First-principles data

| Formula | Symmetry | Case | Theory | Theoretical Eg [eV] |
|---|---|---|---|---|
| InBNP | P3m1, no. 156 | (11-20) slab, slab thickness = 5.1 Å | DFT-PBE | 0.38 |
| In2GaP2As | P3m1 | (11-20) surface, 8.2 Å film | DFT (LDA) | 1.17 |